Calculated properties

bare (010) face of beta-phase Ga2O3, top Ga atom (originally bonded to 3 O) carrying 3 Cl (the surface has 3 H on its O atoms), surface area of 1.37 nm² per cell; r2SCAN+rVV10 (remark: a state may be metastable; the surface is metastable, as it has a lower form); Bader net atomic charge (NAC) of Ga 1.80 e; overall QTAIM (Bader) charge of the ligands -1.79 e; outward shift of the Ga atom 1.65 Å; length of the shortest bond between Ga and a surface atom 1.86 Å; remaining back-bond count of the Ga atom to the surface 2
amorphous GaF3, top Ga atom (originally bonded to 5 F) carrying 2 acac (the surface has 2 F fewer), 1.39 nm² cell; r2SCAN+rVV10 (remark: a state may be metastable; one site of one small amorphous model); Bader net atomic charge (NAC) of Ga 2.12 e; overall QTAIM (Bader) charge of the ligands -1.18 e; outward shift of the Ga atom 0.31 Å; length of the shortest bond between Ga and a surface atom 1.93 Å; remaining back-bond count of the Ga atom to the surface 2